crystal & symmetry & method & volume [Å³/atom] \\
\hline
monoclinic Rh$_2$SbAs & P2$_1$/m, #11 & r2SCAN & 17.2 \\
monoclinic RhPd$_2$Pt$_6$ & C2/m, #12 & r2SCAN & 15.1 \\